First-principles data

crystal	space group	case	theory	remark	result
amorphous InGaO_x (In/Ga = 2/1)	-	H atom (neighbours Ga at 1.59 Å (which has 3 O), In at 2.16 Å (5 O); nearest O at 2.31 and 2.36 Å) at an O vacancy with one H 2.7 Å away (charge 0; as H on metal; the missing O was bonded to 2 In and 2 Ga; the metals nearest to the vacant site are In at 1.9 Å, Ga at 2.1 Å, In at 2.2 Å, Ga at 2.5 Å and Ga at 3.6 Å)	HSE06 on r2SCAN geometries	not checked against measurements; a learned potential made the glass; this form is never the stable one in HSE06	isotropic hyperfine coupling a_iso(¹H) 75.1 MHz; ¹H hyperfine interaction along the principal axis of weakest coupling 71.8 MHz; intermediate-magnitude principal value of the ¹H hyperfine tensor 72.8 MHz; principal value of A(¹H) with the largest magnitude 80.7 MHz
a shorted capacitor of polar (Pca21) Hf0.5Zr0.5O2 (001) between Ti-ended TiN(111) electrodes	-	8 cation planes thick, ordered alloy, rock-salt TiN strained to fit the film, abrupt single-domain model, polarization counted from cubic fluorite, with 1/2 H added for each outermost cation at its top interface, polarized toward the top interface	PBEsol on r2SCAN+rVV10 geometries	the same calculation in HSE06 missed its lab check	electron Schottky barrier height with polarization pointing away from the interface 0.83 eV; electron barrier Φe at the interface with positive bound polarization charge 1.27 eV; Φp (P pointing away from the interface) 3.23 eV; hole Schottky barrier height with polarization pointing toward the interface 2.78 eV
surface reaction SiI3(ads) → SiI2(ads) + I(ads) on C49-TiSi2(021) with Si termination (lattice parameters a < c < b)	-	-	r2SCAN+rVV10//rev-vdW-DF2	not checked against measurements; the surface itself rearranges; an adsorbate has partly split	energy of reaction with all species adsorbed separately -0.64 eV
α-Al2O3	R-3c	interstitial W, charge +2, spin 1, about S6 symmetry, nucleus: W with 6 O at 2.08 Å and 2 Al at 2.31 Å, part of the defect and with the most spin	DD-PBE0 on HSE06 geometries	transition-metal guests' couplings missed their lab check; much of the isotropic part may be the PAW potential's error; the PAW potential made test molecules' isotropic parts too large; the orbital term is left out, and may be large; the isotropic part lacks core polarization	¹⁸³W Fermi contact coupling a_iso -241 MHz
AsH3 adsorbed at the a-HfO2 surface with an F density of 6.7 per nm²	-	molecularly adsorbed at 0.84 per nm²	r2SCAN+rVV10	one small patch, and a learned potential made the glass; the surface is metastable, as it has a lower form; a bond of the surface opens	adsorbate net charge from Bader analysis 0.13 e; ΔE_vac on adsorption -0.50 eV
SiH3N(CH3)2(ads) → SiH2N(CH3)2(ads) + H(ads) on Me-amd-precovered (3.2 nm⁻²) Co/Si-terminated CoSi(100)	-	1.56 nm² cell, Me-amd: N,N'-dimethylacetamidinate	RPBE//rev-vdW-DF2	it may split as it lands; the layer has a lower arrangement that the search missed; the reactant is unbound in this method, so this means little	reaction barrier measured from the adsorbed reactant 0.29 eV
elementary step MoO2I2* → MoOI2* + O* on H-covered Mo(110) with 10.7 preadsorbed H atoms per nm²	-	cell cross-section 1.12 nm^2	r2SCAN+rVV10//rev-vdW-DF2	the same calculation in rev-vdW-DF2 missed its lab check on clean surfaces' barriers; it may split as it lands	reaction barrier measured from the adsorbed reactant 0.21 eV
hydroxylated wurtzite ZnO(0001), with 5.6 bridging OH per nm²	-	surface Zn atom (bonded to 3 O, and to O of the adsorbate; 1.4 Å below the adsorbate-free surface's top heavy atom) beside the adsorbed product of the step O-SnMe(NMe2)2* + H2O → O-SnMe(NMe2)(OH)* + HNMe2 (earlier: SnMe(NMe2)3 binds at O-H and loses NMe2 as HNMe2), coverage 0.92 per nm²	HSE06 ΔSCF on r2SCAN+rVV10 geometries	its lab check passed, but had no case like this; the slab has an unscreened polarization field; the slab's own field lowers the top's lines by roughly 0.2 eV against the substrate's; its calibration, in a metal, may not carry over; the product may have lower forms	EB(Zn 2p3/2) (adsorbate-free surface E_vac = 0, calibrated to one experimental line) 1024.19 eV